Calculated properties

When the Ta-Rh compound TaRh (#221) is calculated with DFT (r2SCAN) (remark: doubtful: two programs disagree under PBEsol), the reflectance R at λ = 589 nm is 40.73 %, the imaginary part of the refractive index at 589 nm is 1.912, the n(193 nm) is 1.464 and the imaginary part of the refractive index at 193 nm is 3.059. When SrZrSb (strontium zirconium antimonide) (#139) (+1.2% equibiaxial strain in (001)) is calculated with TM, the density of states within about 0.2 eV of the Fermi energy is 1.022 states/eV per atom, the E(ε) − E(0) is 2.583 meV per atom and the direction-averaged in-plane stress σip (positive for tension) is 1.177 GPa. When C9H11NS3 (P1) is calculated with DFT (LDA) (remark: doubtful), the me* is 3.85 mₑ. When Ti3CoPd2Ge3 (Amm2) (+0.5% biaxial strain in the (001) plane) is calculated with DFT-PBEsol, the density of states within about 0.2 eV of the Fermi energy is 0.821 states/eV per atom, the E(ε) − E(0) is 0.390 meV per atom and the direction-averaged in-plane stress σip (positive for tension) is 1.257 GPa. When the Mg-Pd-Cd compound Mg4Pd3Cd (#166) is calculated with optB86b-vdW, the density of states within about 0.2 eV of the Fermi energy is 0.357 states/eV per atom. We ran hybrid DFT (HSE06) on Au2BaSiS3Se (#5) (C2 ordering, 50% unlike pairs) and found that its density is 5.910 g/cm³, its average nearest-neighbor distance ⟨dNN⟩ is 2.350 Å, its lattice parameter along the a axis is 10.35 Å, its cell length b is 8.005 Å, its unit-cell parameter c is 10.27 Å and its lattice parameter β (conventional cell) is 103.8 °. When the U-Ni-Al compound UNi4Al (#216) (+1% equibiaxial strain in (001)) is calculated with MACE-MPA-0 (machine-learned potential), the mean atomic volume is 13.8 A^3/atom. We ran BEEF-vdW on RhCo6Pt (P-6m2) (remark: doubtful: it includes the strain energy of another functional's geometry) and found that its formation energy from the elements is -0.01 eV/atom. When the Ta-Mo-Ir compound Ta4MoIr3 (#139) is calculated with PET-OMat-S (machine-learned potential) (remark: without LO-TO splitting), the highest Γ-point phonon frequency is 220 cm-1. We ran rev-vdW-DF2 on PtSSe (#156) (-3% equibiaxial strain in (0001)) and found that its mean atomic volume is 19.6 A^3/atom. We ran DFT-PBEsol on the Mg-La-Co-Au compound MgLa2CoAu (#123) and found that its mean atomic volume is 24.9 A^3/atom. We ran LDA (VWN) on TaRu2Al5 (I4/mmm) and found that its density of states within about 0.2 eV of the Fermi energy is 0.621 states/eV per atom.